Computed values

r2SCAN gives CsSr4YAs4 (space group Pmc21, #26) an E_form of -1.2 eV atom⁻¹.
r2SCAN gives Cu2ZrO3 (space group P-1, #2) an E_form of -2.0 eV atom⁻¹.
r2SCAN predicts that Zr2O2Te (space group I4/mmm) has an E_form of -2.5 eV atom⁻¹.
HSE06 predicts that CuMnTeO5F (space group Pna21, #33) has an E_form of -1.3 eV atom⁻¹.
r2SCAN predicts that Cu7O3 (space group Pmmm, #47) has an E_form of -0.4 eV atom⁻¹.
r2SCAN gives BaRu2O7 (space group Ama2, #40) an E_form of -1.3 eV atom⁻¹.
r2SCAN gives In2GeS5 (space group C2/m) an E_form of -0.6 eV atom⁻¹.
r2SCAN+rVV10 predicts that In2AlAs3 (space group I-4m2, #119) has an E_form of -0.4 eV atom⁻¹.
r2SCAN gives Pt3Ge5 (space group P21, #4) (without spin polarization) an E_form of -0.4 eV atom⁻¹.
Experiment gives CaCO3 (limestone (calcite), R-3c) a formation enthalpy of -1206.9 kJ/mol (298.15 K). PBEsol predicts that CaCO3 (space group P21/c, #14) has an E_form of -2.1 eV atom⁻¹.
r2SCAN+U predicts that ZnNi2GeO5 (space group C2/c) has an E_form of -1.6 eV atom⁻¹.
optB86b-vdW predicts that Li2Hg2Te3 (space group R-3m, #166) has an E_form of -0.5 eV atom⁻¹.
r2SCAN predicts that MgAl3GeN5 (space group Pmn21, #31) (without spin polarization) has an E_form of -1.2 eV atom⁻¹.
r2SCAN+rVV10 gives La2SnO4 (space group P21/c) an E_form of -3.1 eV atom⁻¹.
Experiment gives HfC (cubic, Fm-3m) a formation enthalpy of -225.9 kJ/mol, or -1.171 eV/atom (298 K). r2SCAN predicts that rock-salt HfC (space group Fm-3m) (no spin) has an E_form of -1.1 eV atom⁻¹.
r2SCAN+U predicts that CoRuO3 (space group C2/m, #12) has an E_form of -1.0 eV atom⁻¹.
r2SCAN predicts that LiTi3CN3 (space group Pm-3m, #221) has an E_form of -1.4 eV atom⁻¹.
r2SCAN gives Ca3ZrO5 (space group P63/mmc, #194) an E_form of -3.2 eV atom⁻¹.
r2SCAN+rVV10 gives ZrRuP2 (space group Pnma, #62) an E_form of -0.8 eV atom⁻¹.
r2SCAN+rVV10 predicts that Pt3Se2 (space group P21/m, #11) has an E_form of -0.2 eV atom⁻¹.
HSE06 gives MnGa(AsO4)2 (space group C2, #5) an E_form of -1.5 eV atom⁻¹.
r2SCAN predicts that AuGeNbO5 (space group P-1, #2) has an E_form of -1.8 eV atom⁻¹.
r2SCAN+rVV10 gives Ti2SnO6 (space group C2/c, #15) an E_form of -2.9 eV atom⁻¹.
r2SCAN+U predicts that Cu3SnO5 (space group Pna21) has an E_form of -1.1 eV atom⁻¹.
r2SCAN gives NaBa3Y(BO3)3Cl (space group C2221, #20) an E_form of -2.9 eV atom⁻¹.
r2SCAN predicts that BaAu3GaS4 (space group Pnna) has an E_form of -0.8 eV atom⁻¹.
r2SCAN+rVV10 predicts that Na4AlNH4 (space group P4/mmm, #123) has an E_form of -0.3 eV atom⁻¹.
HSE06 predicts that NdCuO3 (space group R-3c, #167) has an E_form of -2.0 eV atom⁻¹.
r2SCAN predicts that La3Rh2Pt (space group C2/c, #15) has an E_form of -0.9 eV atom⁻¹.
r2SCAN gives Ti2MnFeRuCu (space group Pmm2, #25) an E_form of -0.3 eV atom⁻¹.
r2SCAN+rVV10 gives MoSn3As6 (space group P21) an E_form of -0.1 eV atom⁻¹.
r2SCAN gives C15 HoRh2 an E_form of -0.8 eV atom⁻¹.